r2SCAN predicts that monoclinic intermetallic ScZr4 (space group No. 12) has a lattice parameter a of 10.19 angstrom, a b-axis lattice constant of 4.506 angstrom and a cell length c of 7.208 angstrom.